perovskite CaTiO3 with 1 Zn for Ca in 8 formula units, stress-free, space group Pm, pseudocubic axes a ≤ b ≤ c, single domain at 0 K and fixed strain by PBEsol (remark: the same calculation in r2SCAN+rVV10 missed its lab check; the perovskite cell's tilts and polarity may come from its cation order; the cell is polar, so this may be a frozen ferroelectric's response; r2SCAN+rVV10 overestimates undoped CaTiO3's permittivity) -> differential permittivity along a averaged over fields from −1 to +1 MV/cm 128, a-axis polarisation induced by a field of 1 MV/cm in the less polarisable sense 8.14 μC/cm², Wst (1 MV/cm, E ∥ a, stiffer sense) 3.65 J/cm³, induced polarization along the a axis at 1 MV/cm for the softer field polarity 14.29 μC/cm², energy stored per unit volume at 1 MV/cm along a, in the more easily polarised sense 7.25 J/cm³
c-Si, complex formed by substitutional carbon and substitutional tellurium (C_Si–Te_Si), most stable geometry for each charge state by r2SCAN -> relaxation volume in charge state 0 -7.0 Å^3, biaxial strain coefficient of the formation energy, (001) plane, tensile strain positive, charge state q = 0 54 meV/%, strain derivative of the defect formation energy for uniaxial stress along [110] (tensile strain positive), charge state 0, minimum over defect orientations -43 meV/%, highest slope of formation energy vs. tensile strain among defect orientations, uniaxial stress along [110], charge 0 94 meV/%
Si substituting for Ga near the a-Al2O3/a-InGa3Zn2O8 interface, 0.3 Å into the amorphous InGa3Zn2O8 from interface 1, at a site bonded to 4 O, Fermi level at the VBM of amorphous InGa3Zn2O8, against Si and α-Ga by HISS (remark: one site in one model; a hybrid's energy for a metal is a doubtful reference; not checked against measurements) -> defect formation energy E_f for q = +1 -5.68 eV
Ge-I, substitutional cobalt (Co_Ge), zero net charge, N↑ − N↓ = 1 by r2SCAN -> nearest-neighbor Co–Ge distance 2.30 Å, bond-stretching force constant k between Co and its nearest Ge neighbor 7.6 eV/Å², interatomic distance r between Co and its 2nd–4th closest Ge atoms 2.31 Å, radial force constant kr between Co and each of the 2nd to 4th closest neighbouring Ge atoms 6.7 eV/Å²
amorphous HfO2 with 6.7 F per nm², surface Hf atom (bonded to 5 O and F, and to Cl of the adsorbate; 3.4 Å below the adsorbate-free surface's top heavy atom) beside intact adsorbed SiMe3Cl, coverage 0.84 per nm² by HSE06 ΔSCF on r2SCAN+rVV10 geometries (remark: its lab check passed, but had no case like this; one small patch, and a learned potential made the glass; the surface is metastable, as it has a lower form; less sure for a transition metal in a compound) -> Hf 4f7/2 chemical shift referenced to the substrate's own Hf 4f7/2 line 0.71 eV
the reaction RhCl(PF3)2* + Al* → Rh(PF3)2* + AlCl* on Rh(100) by harmonic transition-state theory on r2SCAN+rVV10//rev-vdW-DF2 (remark: the same calculation in rev-vdW-DF2 missed its lab check on barriers; a ligand is bound by another atom than usual; the barrier may be far too high, as the path may not begin at the reactant's lowest pose) -> log10 of the reverse rate constant in s⁻¹ at 300 °C, per site at unit coverages 1.9
amorphous InGaO_x (In/Ga = 1/5), O atom (bonded to 1 In and 2 Ga; 2.16 Å from the defect) at interstitial H (charge -1; as H on metal; nearest metals Ga at 1.5 Å, Ga at 2.2 Å, Ga at 2.6 Å, Ga at 3.2 Å and Ga at 3.3 Å) by HSE06 on r2SCAN geometries (remark: such values missed their lab check; a learned potential made the glass; usually not the lowest form at this charge) -> oxygen-17 quadrupolar coupling C_Q 6.10 MHz
fluorinated bixbyite In2O3(111) bearing 3.4 F per nm² in bridging sites, recoil ejection of F from the surface, 25° off-normal (outward) kick at a random open azimuth on the outermost F atom, 2-fold F-In bonded to the surface, 1.78 nm² surface cell at 0 K by r2SCAN (remark: not checked against measurements) -> ΔE for removal of neutral F to infinity (all atoms frozen) 5.19 eV